First-principles data

r2SCAN on r2SCAN+rVV10 geometries gives one NO molecule in densified amorphous SiO2 (at one cell's bottleneck, in a ring of 7 Si and 7 O atoms, centred 1.9 Å from the nearest atom of the undisturbed glass, closest contact N to O 2.23 Å) (remark: not checked against measurements; the glass is a bond-switching model; the search can miss sites where the gas takes an electron or reacts; a lower path may be missing) a barrier to permeation (highest point of the easiest path through the glass, relative to the free gas) of 2.28 eV and a barrier to diffusion (highest point of the easiest path through the glass, relative to the lowest site) of 1.96 eV.